Computed values

At the r2SCAN level, an O atom (bonded to 1 In, 2 Ga and 1 Zn; 3.91 Å from the defect) at interstitial H (charge -1; as H on metal; nearest metals Zn at 1.6 Å, Zn at 1.8 Å, Ga at 2.5 Å, Zn at 3.1 Å and Zn at 3.3 Å) in a-InGaZnO (In:Ga:Zn = 1:3:6) (remark: not checked against measurements; a learned potential made the glass; usually not the lowest form at this charge; without the cell's charged background, about 0.2 eV higher per unit of positive charge; with the core hole its sign may differ) shows an initial-state O 1s binding-energy shift (relative to its element's mean in the defect-free film) of -0.33 eV and an initial-state O 1s binding-energy shift (relative to the same atom without the defect) of -0.31 eV.

At the r2SCAN level, an O atom (neighbours Ga at 1.90 Å (which has 3 O), In at 2.10 Å (6 O), In at 2.17 Å (6 O); 2.13 Å from the defect) at an O vacancy (charge 0; the missing O was bonded to 1 In and 2 Ga; nearest metals Ga at 1.5 Å, Ga at 1.7 Å, In at 2.3 Å, In at 3.5 Å and In at 3.6 Å) in amorphous In-Ga oxide (In:Ga = 1:1) (remark: not checked against measurements; a learned potential made the glass; with the core hole its sign may differ) shows an initial-state O 1s binding-energy shift (relative to its element's mean in the defect-free film) of -0.42 eV and an initial-state O 1s binding-energy shift (relative to the same atom without the defect) of -0.32 eV.

According to r2SCAN, an Zn atom added to borophosphosilicate glass (3 B : 2 P : 14 Si) (charge 0, mean over cells) (remark: the glass is a bond-switching model) has a Bader charge of Zn (at the start of migration) of 1.41 e, a net spin moment (at the start of migration) of 0.0 μB, a distance from Zn to its nearest atom (at the start of migration) of 1.85 Å and a strain energy of the glass (at the start of migration) of 6.87 eV.

At the HSE06-D3(BJ)//r2SCAN+rVV10 with a ωB97M-V cluster correction level, the reaction C3H7* → H* + C3H6(g) (β-hydride elimination; the group's β H atom goes to the Ge atom that bore the alkyl) at the two atoms of one dimer (Ge-C3H7 and Ge-H) on otherwise H-covered Ge(001)-2×1 (2.56 nm² cell) (remark: not checked against measurements) shows a reaction energy (to the separated products) of 1.48 eV, a reaction energy (to the adsorbed products, before desorption) of 1.18 eV and a desorption energy of the gaseous product of 0.30 eV.

At the r2SCAN on r2SCAN+rVV10 geometries level, a C atom (bonded to 3 H and B, and to Si of the surface) of intact adsorbed BMe3 on bare NiSi(010), in the setting Pnma, whose b is the shortest axis (coverage 0.89 per nm²) (remark: the thin slab distorts; the surface is metastable, as it has a lower form) shows a Bader charge of C (ground state) of -0.90 e, a Bader charge of C (with the core hole, counting its charge) of -1.45 e and an adsorbate's gain of Bader electrons with the core hole (which overstates the charge transfer) of 0.49.

According to r2SCAN+rVV10, pyridine adsorbed on hydroxylated α-Al2O3(1-102), with 4.1 terminal OH and 4.1 bridging OH per nm² (coverage 0.82 per nm², intact) (remark: not checked against measurements) has an adsorption energy (negative if bound) of -1.63 eV.

At the r2SCAN on r2SCAN+rVV10 geometries level, a freestanding (001)-oriented Hf0.5Zr0.5O2 thin film 6 cation layers thick, cut from the ferroelectric orthorhombic Pca2_1 phase (polar axis c, Hf and Zr in alternate planes, with 2 H2O taken up on each face per 26 Å² cell, faces named by its polarization as cut) (remark: not checked against measurements; the film left that phase as it relaxed, and what it became depends on the search; sensitive to the arrangement of H) shows a vacuum level at the polarization's positive face minus that at its negative face of -0.44 eV.

At the LAK on r2SCAN geometries level, an O atom (bonded to 1 In, 1 Ga and 1 Zn; to 2 In, 1 Ga and 1 Zn without the defect; 3.24 Å from the defect) at an O vacancy holding one H (charge -1; as H on metal; the missing O was bonded to 3 In and 1 Ga; nearest metals Ga at 2.0 Å, In at 2.3 Å, In at 2.3 Å, In at 2.4 Å and Ga at 2.8 Å) in a-InGaZnO (In:Ga:Zn = 2:3:1) (remark: such values missed their lab check; a learned potential made the glass; it may ionize in a larger cell; metals trap two of the electrons, and in HSE06 such forms are almost never as stable as charge +1; includes a lasting rearrangement of the glass) shows a quadrupole coupling C_Q of ¹⁷O of 4.74 MHz.

At the HISS level, a carbon interstitial defect in baddeleyite (ZrO2) (net spin 1 μB at charge -1 and 0 μB at charge -2, in a metastable form at charge -2) (remark: one charge is never the lowest (negative U)) shows a mass-weighted displacement ΔQ between the charge states (-1/-2) of 2.19 amu^½ Å and a largest displacement of an atom between the charge states (-1/-2) of 0.15 Å.

At the RPBE//rev-vdW-DF2 level, the reaction cyclo[CH(SiH3)CHCHCHCH]* → cyclo[CH(SiH2)CHCHCHCH]* + H* on Si-terminated Mo5Si3(110) (remark: not checked against measurements) shows a reaction energy (each species adsorbed separately) of -0.87 eV.

At the rev-vdW-DF2//r2SCAN+rVV10 level, the reaction O-H* + O-Ta(NMe2)4* → (O)2Ta(NMe2)3* + HNMe2 (later ligand exchange; following O-H* + Ta(NMe2)5 → O-Ta(NMe2)4* + HNMe2; the grafted Ta is bonded to one O of the surface) on Si(100)-(2×1), with one OH and one H on each dimer, and every OH on the same side of the row (1.18 nm² cell) (remark: not checked against measurements; may be largely strain) shows a reaction energy (to the separated products) of 0.00 eV, a reaction energy (to the adsorbed products, before desorption) of -0.47 eV and a desorption energy of the gaseous product of 0.47 eV.

According to r2SCAN, interstitial sulfur (S_i) diffusion in WSi2 in I4/mmm (at the highest saddle for diffusion in three dimensions, S next to 4 Si and 2 W) has a shortest S-Si distance of 2.10 Å, a shortest S-W distance of 2.51 Å, a distance of S from the nearest ideal Si site of 1.54 Å and a length of S's hop of 1.75 Å.

According to PBEsol, polar Pca2₁ Hf0.5Zr0.5O2 containing Tb on 12.5% of cation sites together with compensating O-site vacancies on 3.12% of O sites (stress-free, one quasi-random Hf14Zr14Tb4O62 cell, uniform polarization reversal with oxygen crossing the cation planes, through Pbcm) (remark: the same calculation in r2SCAN+rVV10 missed its lab check; real films switch at far lower fields) has an intrinsic coercive field from the path's steepest slope (forward) of 21.6 MV/cm and an intrinsic coercive field from the path's steepest slope (backward) of 28.3 MV/cm.

At the B3LYP-D4/C-PCM level, the third transition state in the aqueous cleavage of the Zn-O bond of Zn(OH)(H2O)2-OIn(OH)2(H2O) (a cluster model of an oxide of In, Ga, Zn or Sn, such as IGZO or ITO) by oxalic acid (3 further explicit waters, etchant at 1 mol/L, a path on which the metal first binds the new group; at this point: Zn-O breaks) shows a Zn-O distance (bond to the leaving group) of 2.725 Å and a magnitude of the imaginary frequency of 86 cm-1.

According to rev-vdW-DF2, Pt-doped ferromagnetic Ni(111) (one Ni site substituted, 4.0 Å below the surface) (remark: this method missed its lab check on pure metals) has a substitution energy (Pt taken from solid Pt, Ni returned to ferromagnetic solid Ni) of -0.10 eV.

At the HSE06//r2SCAN+rVV10 level, the reaction HBr(g) → HBr(surface, split or whole) on otherwise bare Y2O3(111) slab in the bixbyite structure carrying 0.5 adsorbed HBr per nm² (1.94 nm² cell) (remark: not checked against measurements) shows a mean reaction energy (from zero up to this coverage) of -3.36 eV.

According to PBEsol, antipolar Pbca-Hf0.5Zr0.5O2 with 1.56% O-site vacancies that are not charge-compensated (clamped to the polar phase's (111) plane at 0% biaxial strain, in its own lowest orientation, one quasi-random Hf16Zr16O63 cell) (remark: not checked against measurements) has an energy relative to the polar Pca21 film of -15.1 meV per formula unit.

At the r2SCAN ΔSCF on r2SCAN+rVV10 geometries level, a surface W atom (bonded to 10 W, and to S of the adsorbate; level with the adsorbate-free surface's top heavy atom; one of 4 alike) beside reacted COS (split into CO (on W) and S (on W)) on clean W(110) (coverage 0.88 per nm²) (remark: its lab check passed, but had no case like this; other products may be lower) shows a core-level W 4f7/2 binding energy (from the Fermi level, calibrated to one measured line) of 31.29 eV, a core-level W 4f7/2 binding-energy shift (relative to the substrate's own line) of -0.10 eV, an initial-state part of the W 4f7/2 shift (relative to the substrate's own line) of 0.03 eV and a final-state (screening) part of the W 4f7/2 shift (relative to the substrate's own line) of -0.13 eV.

At the LAK on r2SCAN geometries level, an O atom (neighbours Ga at 1.89 Å (which has 4 O), Ga at 1.91 Å (5 O), Ga at 2.05 Å (5 O); 2.55 Å from the defect) at an O vacancy (charge +2; the missing O was bonded to 3 Ga and 1 Zn; nearest metals Ga at 1.9 Å, Ga at 2.3 Å, Zn at 2.5 Å, Ga at 2.8 Å and Ga at 3.0 Å) in non-crystalline Ga-Zn oxide of metal composition Ga:Zn = 5:1 (remark: such values missed their lab check; a learned potential made the glass; includes a lasting rearrangement of the glass) shows a quadrupole coupling C_Q of ¹⁷O of 6.69 MHz and a field-gradient asymmetry η of 0.74.

At the LAK on r2SCAN geometries level, an O atom (bonded to 3 In; to 3 In and 1 Zn without the defect; 2.98 Å from the defect) at an O vacancy (charge +2; the missing O was bonded to 2 In and 1 Zn; nearest metals Zn at 1.9 Å, In at 2.2 Å, In at 2.3 Å, In at 3.2 Å and In at 3.5 Å) in a-InGaZnO (In:Ga:Zn = 10:1:1) (remark: such values missed their lab check; a learned potential made the glass) shows a quadrupole coupling C_Q of ¹⁷O of 3.80 MHz.

According to binary-encounter-Bethe (BEB) theory on G0W0 levels//ωB97X-D3(BJ), gaseous AsH3 (name: arsine) (remark: not checked against measurements) has an electron-impact ionization rate coefficient (Maxwellian electrons, kT = 2 eV) of 1.7e-16 m³/s, an electron-impact ionization rate coefficient (Maxwellian electrons, kT = 3 eV) of 1.4e-15 m³/s, an electron-impact ionization rate coefficient (Maxwellian electrons, kT = 5 eV) of 9.2e-15 m³/s and an electron-impact ionization rate coefficient (Maxwellian electrons, kT = 10 eV) of 4.5e-14 m³/s.

At the PBEsol ΔSCF on r2SCAN+rVV10 geometries level, a C atom (in CH3; bonded to 3 H, and to Zn of the surface) of reacted GaMe3 (split into C2H6Ga (on F and O) and CH3 (on Zn)) on fluorinated ZnO(10-10) surface of wurtzite, 11.9 F per nm² (coverage 0.75 per nm²) (remark: its lab check passed, but had no case like this; the surface is metastable, as it has a lower form; other products may be lower) shows a core-level C 1s binding energy (from the vacuum level of the adsorbate-free surface, calibrated to one measured line) of 289.93 eV.

At the r2SCAN+rVV10 level, a (001)-oriented BaTiO3/BaZrO3 perovskite superlattice (3 and 1 cation planes in turn, stress-free, space group Pmc21, pseudocubic axes a ≤ b) (remark: not checked against measurements; the cell is polar, so this may be a frozen ferroelectric's response) shows an ionic polarization from formal charges of 23.2 μC/cm².

According to r2SCAN, interstitial niobium (Nb_i) diffusion in ZrN in Fm-3m has a Bader charge of Nb (at the transition state) of 0.98 e, a magnetic moment of Nb (at the transition state) of 0 μB, a relaxation volume (at the transition state) of 26.6 Å³, a shortest Nb-N distance (at the transition state) of 1.90 Å and a shortest Nb-Zr distance (at the transition state) of 2.40 Å.